According to HSE06, monoclinic LuAgCu4S4 (space group No. 13) has a theoretical least direct gap of 2.05 eV, a density of 6.28 g/cm³ and an energy above competing phases of 51 meV/atom. At the r2SCAN+U level, tetragonal K2FeAuF6 (space group No. 139) shows a theoretical least direct gap of 1.77 eV. At the HSE06 level, trigonal MgSiF6 (space group No. 149) shows a theoretical least direct gap of 10.25 eV, a density of 2.11 g/cm³ and an energy above competing phases of 84 meV/atom. At the HSEsol level, monoclinic CdSi2S5 (space group No. 5) shows a theoretical least direct gap of 3.77 eV, a density of 3.13 g/cm³ and an energy above competing phases of 99 meV/atom. At the HSE06 level, cubic KLiTe (space group No. 216) shows a theoretical least direct gap of 3.44 eV. According to r2SCAN+U, SrMnO2 (space group I-42d) has a theoretical least direct gap of 2.38 eV. According to HSE06, tetragonal Tl3PbF5 (space group No. 79) has a theoretical least direct gap of 3.41 eV. According to r2SCAN+rVV10, orthorhombic BaZnSe2 (space group No. 62) has a theoretical least direct gap of 1.95 eV. According to HSE06, orthorhombic BaSrThO4 (space group No. 36) has a theoretical least direct gap of 4.31 eV. According to HSE06, tetragonal ZnIn2SnN4 (space group No. 121) has a theoretical least direct gap of 0.80 eV. At the r2SCAN level, Cs3Li2In3Br12 (space group Pm) shows a theoretical least direct gap of 2.20 eV. At the r2SCAN+U level, orthorhombic CoBrCl (space group No. 33) shows a theoretical least direct gap of 3.16 eV. At the HSE06 level, RbAgBi2Se4 (space group R-3m) shows a theoretical least direct gap of 1.64 eV. At the HSE06+D3 level, cubic Hg3Se2F2 (space group No. 199) shows a theoretical least direct gap of 2.82 eV, a density of 9.18 g/cm³ and an energy above competing phases of -39 meV/atom. According to HSE06, trigonal RbAl(SO4)2 (space group No. 164) has a theoretical least direct gap of 7.70 eV. At the r2SCAN level, rhombohedral SrRhF6 (space group No. 166) shows a theoretical least direct gap of 0.37 eV.